Simulation summary

compound & symmetry & case & functional & remark & result \\
\hline
ordered BiSbSe1.5Te1.5 & Cm, #8 & - & PET-MAD-S 1.6 (machine-learned potential) & - & shear modulus (Hill average) 11.40 GPa; Young's modulus (Hill average) 28.27 GPa \\
MnNbP2 & P-3m1 & - & PBE & - & magnetic moment 0.50 μB per atom \\
fcc Pd (001) surface & - & 11.6 Å thick film & optB88-vdW & - & density of states within about 0.2 eV of the Fermi level 2.072 states/eV per atom \\
N8Sc5Y3 & Pmm2, #25 & neutral nitrogen-site vacancy (V_N) (site 4 of 6), supercell of 32 atoms & PBEsol & - & mean outward shift of the defect site's first shell of neighbours 0.107 Å; largest shift of a host atom 0.129 Å \\
Ga2InO6Sc & P-3m1, #164 & - & PBEsol & - & volume 11.2 Å³ per atom \\
CuSe (10-10) surface & P63/mmc, #194 & 10.1 Å thick film & PBEsol & - & calculated band gap 0.00 eV \\
BrCl5Rb2Te & I4mm, #107 & - & MACE-MPA-0 (machine-learned potential) & - & formation energy -1.38 eV per atom \\
Sb3SiZr5 & P63/mcm, #193 & - & LDA & - & density of states within about 0.4 eV of the Fermi level 0.455 states/eV per atom \\
ordered Ga0.25Al0.75N (11-20) surface & P3m1, #156 & 4.7 Å thick film & PBE+D3 & doubtful: it includes the strain energy of another functional's geometry & surface energy 2.46 J/m² \\
cristobalite-type GeO2 (001) surface & P41212, #92 & 7.2 Å thick film & SevenNet-0 (machine-learned potential) & - & surface energy 1.35 J/m² \\
Cu2Ni (110) surface & Fm-3m, #225 & 7.5 Å thick film & EAM (force field) & - & surface energy 1.91 J/m² \\
ordered WS0.5Se1.5 & P-3m1, #164 & neutral tungsten-site vacancy (V_W) (next to 6 Se), supercell of 36 atoms & r²SCAN & doubtful: the moment doesn't fit the electron count, so bands are partly filled on this k-mesh & net spin moment of the cell 0.800 μB; largest spin moment on one atom 0.088 μB \\